First-principles data

According to mBEEF, SnGeTa2O6 (space group C2) (remark: doubtful: the cell and its end members may not have kept one structure) has an energy of mixing from SnTaO3 and GeTaO3 in the C2 structure of -8.888 meV/atom.